First-principles data

compound, symmetry, method, shear modulus [GPa], Young's modulus [GPa], Poisson ratio, density [g/cm³], hydrostatic bulk modulus [GPa], universal anisotropy index
B5Y2, "P2_1/c, #14", r2SCAN meta-GGA, 103, 244, 0.19, 4.41, 129, 1.1